{"formula": "Mo3NbC2N2", "sg": "P3m1", "xc": "PET-MAD-S 1.6 (machine-learned potential)", "heat of formation [eV atom⁻¹]": -0.42}
{"formula": "NiMo2TiGe8", "sg": "Pm", "xc": "PBE", "average DOS within approximately ±0.4 eV of the Fermi level [states/eV per atom]": 0.367}
{"formula": "Li2PbSn", "sg": "P4/mmm", "case": "+3% uniaxial strain along [110]", "xc": "vdW-DF-cx", "remark": "doubtful", "elastic strain energy [meV atom⁻¹]": 2.802}
{"formula": "SnCa2PBr3", "sg": "P4/mmm", "xc": "PBEsol", "average DOS within approximately ±0.2 eV of the Fermi level [states/eV per atom]": 0.114}
{"formula": "HfSi2C2Sn", "sg": "Imm2", "case": "at the lattice parameters of GeSi2C2Sn", "xc": "r²SCAN+rVV10", "average DOS within approximately ±0.2 eV of the Fermi level [states/eV per atom]": 0.206}
{"formula": "ZnTe", "sg": "F-43m", "case": "-0.8% biaxial strain in the (001) plane", "xc": "PBE+D3(BJ)", "computed energy gap [eV]": 1.32, "experiment": "unstrained ZnTe (F-43m): band gap = 2.26 eV (bulk)"}
{"formula": "ZnIn5", "sg": "R32", "xc": "MACE-MPA-0 (machine-learned potential)", "heat of formation [eV atom⁻¹]": 0.06}
{"formula": "Al5Cu2Ni3", "sg": "P4/mmm", "case": "+1.5% [110] uniaxial strain", "xc": "PBEsol", "remark": "doubtful", "elastic strain energy [meV atom⁻¹]": 1.550}